Task: estimate the DFT-HSE06 result for a •N≡Ga3 dangling bond with an added Cl, near the interface of Si$_{3}$N$_{4}$ on polar-face Al$_{0.25}$Ga$_{0.75}$N (interface 2 (Si$_{3}$N$_{4}$ on N-polar Al$_{0.25}$Ga$_{0.75}$N(000$\bar{1}$)), 1.0 Å into the Al$_{0.25}$Ga$_{0.75}$N) (remark: one site in one model; the site was built around H, so may be tight; a lower structure may be missing; the passivant also bonds to other atoms; not checked against measurements).
Answer: binding energy of Cl relative to a free Cl atom (positive if bound), charge state 0 before and after binding 0.36 eV, binding energy with respect to free atomic chlorine (positive if favorable) for a Fermi level at the Al$_{0.25}$Ga$_{0.75}$N valence band edge 2.52 eV and energy gain on capture of a neutral Cl atom from vacuum (Fermi level at the centre of the Al$_{0.25}$Ga$_{0.75}$N gap, positive if exothermic) 0.08 eV

Task: estimate the DFT-HSE06 result for an undercoordinated Si site (three C neighbors, one dangling bond) to which Cl has been added near the boundary between SiO$_{2}$ and the polar planes of 4H-SiC (model 3) (in the 4H-SiC, 0.7 Å away from interface 1 with SiO$_{2}$, Si face (0001)) (remark: one site in one model; the site was built around H, so may be tight; a lower structure may be missing; its depth differs with its charge; not checked against measurements).
Answer: binding energy of Cl relative to a free Cl atom (positive if bound), charge state 0 before and after binding 4.37 eV, binding energy with respect to free atomic chlorine (positive when bound) for E$_{F}$ at the valence band edge of 4H-SiC 2.83 eV, Cl binding energy E$_{b}$ (free-atom reference, positive if bound, E$_{F}$ at 4H-SiC midgap) 4.37 eV and Cl binding energy E$_{b}$ (free-atom reference, positive if bound, E$_{F}$ at the 4H-SiC CBM) 4.07 eV

Task: estimate the DFT-r2SCAN result for an O vacancy with added Cl near the interface of amorphous HfO2 on amorphous SiO2 (2.7 Å into the amorphous HfO2 from interface 1) (remark: one site in one model; includes a wider rearrangement of the stack; a lower structure may be missing; not checked against measurements).
Answer: binding energy of Cl relative to a free Cl atom (positive if bound), charge state +2 before and after binding 0.08 eV, E$_{bind}$ of Cl (isolated-atom reference, positive = stable against loss of the atom), E$_{F}$ at the amorphous HfO$_{2}$ VBM 0.19 eV and detachment energy of chlorine as a free atom when the Fermi level lies at midgap of amorphous HfO$_{2}$ 2.41 eV